r2SCAN predicts that a Σ5(210) grain boundary in Cu with S for its tight atom, in a 2-fold cell has a segregation energy per defect of -1.10 eV, a boundary energy of 0.39 J/m² and an excess volume of 0.839 Å.

the mean of r2SCAN and BEEF-vdW gives oxygen on a monolayer of Re on Ru(0001) a O adsorption energy at 1/4 ML of -3.36 eV, a O adsorption energy from 1/4 to 1/2 ML of -3.24 eV, a O adsorption energy from 1/2 to 1 ML of -2.93 eV, a change in work function at 1/4 ML of -0.01 eV and an energy of swapping the top two layers under oxygen of 0.084 eV/atom.

r2SCAN (our DFT code, free layers: 3, k points: 12, layers: 6) gives oxygen on +4.5%-strained Tc_ML/Ir(111) a O adsorption energy at 1/4 ML of -4.21 eV and a O adsorption energy from 1/4 to 1/2 ML of -3.78 eV.

r2SCAN predicts that the Cu Σ5(100) twist GB containing a vacancy at the expanded site has a segregation energy per defect of -0.747 eV, a boundary energy of 1.041 J/m² and an excess volume of 0.428 Å.

MP2 (PySCF) gives the reaction between F3Si-OSiF3 and HF a reaction energy of -0.093 eV.

r2SCAN gives Al for Si in the film (site 4, with 6 Ti, 2 Ge and 2 Si as neighbours) at a contact of amorphous Ti0.62(Si,Ge)0.38 on Si0.5Ge0.5, sample 4 a volume added by the dopant of 1.81 Å³, an energy left once the dopant is taken out of -0.00010 eV and a volume change left once the dopant is taken out, in size of 0.0094 Å³.

r2SCAN (our DFT code, on a learned potential's structure, mesh ang: 28, transmission mesh ang: 130) predicts that Rh Σ11(113) GB + B (interstitial, site 1) has a specific resistance of 0.351 fΩ m².

r2SCAN gives a (11-24) grain boundary in Ru, second form, with its roomy atom taken out and its tight atom taken out a segregation energy per defect of -1.44 eV, a boundary energy of 3.437 J/m² and an excess volume of 0.682 Å.

HSE06 (VASP, on relaxed structures, mesh: 1, repeats: 2x2x1, spin orbit: False) predicts that As migration along Si³⁺–O–Si⁴⁺ in a-SiO2 with an O vacancy under -0.1% strain (across bridge 1, Si–O–Si angle 115°) has a formation energy relative to the atom in crystalline Si of 2.51 eV.

the mean of r2SCAN and BEEF-vdW gives oxygen on +3.5%-strained Pt_ML/Re(0001) a O adsorption energy at 1/4 ML of -0.97 eV, a upright O vibration at 1/4 ML of 465 cm⁻¹ and an energy of swapping the top two layers under oxygen of -0.44 eV/atom.

r2SCAN (our DFT code, on VASP's structure, k points: 4, spin orbit: False) gives a substitutional tin impurity at the a-Ti0.50(Si,Ge)0.50-on-Si0.5Ge0.5 contact (sample 13, atomic plane 3, Si site 1, first shell of 1 Ge and 3 Si) a segregation energy from the bulk of 0.12 eV and a shift of the electron barrier of 0.06 eV.

HSE06 predicts that Si hopping at the (110) Si/SiO2 boundary (model A, strain ε = -0.1%, path Si²⁺→O→Si³⁺, across 9: θ(Si-O-Si) = 137°) has a migration barrier of 1.09 eV.

r2SCAN gives the Co Σ11(113) grain boundary with P substituted at the tight site a segregation energy per defect of -0.24 eV, a boundary energy of 0.17 J/m² and an excess volume of 0.997 Å.

r2SCAN (VASP, relaxed) predicts that As_Si at the a-Ti0.50Si0.50/Si contact (plane 2, site 1, 4 Si neighbours, sample 14) has a segregation energy from the bulk of -0.6 eV, a shift of the electron barrier of -0.078 eV and a volume added by the dopant of 2.49 Å³.

CCSD(T) at the basis limit predicts that the insertion of SiH(CH3) into H3C-SnH3 has an insertion barrier of 21.80 kJ/mol and a reaction energy of -263.09 kJ/mol.

r2SCAN (VASP, on a learned potential's structure, coarse mesh) gives the P-doped Ir Σ19(331) grain boundary (interstitial site 1) a segregation energy per defect of -2.35 eV and a boundary energy of -0.93 J/m².